Simulation summary

r2SCAN meta-GGA run on cubic Li1 Mn3 N1 in Pm-3m finished: enthalpy of formation = -0.27 eV atom⁻¹
r2SCAN+rVV10 run on orthorhombic F4 O4 Os1 Sc1 Tl4 in Cmmm finished: calculated bandgap = 1.00 eV